Calculated properties

LuSbPNF2 (Pm), 2 + 2 superlattice; GGA-PBE; mean distance from N to its 2 nearest neighbours: 2.124 Å; mean distance from P to its 2 nearest neighbours: 2.491 Å